DFT results

Formula  System  Functional  Remark  Lower limit of log10 of the uptake rate on Ru(0001) over that on SiO2 (350 °C)  Upper limit of log10 of the uptake rate on Ru(0001) over that on SiO2 (350 °C)
bare Ru(0001) vs. a-SiO₂ (4.1 OH/nm²)  initial uptake of tricarbonyl(trimethylenemethane)ruthenium after the inhibitor benzotriazole (100 Pa; a layer with a one-molecule gap in each cell wherever it stays), precursor partial pressure 10 Pa  transition-state theory on optB88-vdW//r²SCAN+rVV10 (no better than guessing on published processes)  r2SCAN+rVV10 missed its lab check on sticking probabilities; first steps on ideal surfaces, not a film's selectivity; one patch of a glass that a learned potential made; the limits are for a further step that takes 1 s or no time; the reference surface relaxed to a lower form; the slab has a lower form; this approach missed its lab check on selectivity; uptake on Ru(0001) may be too high; uptake on SiO2 may be too low  9.8  11.3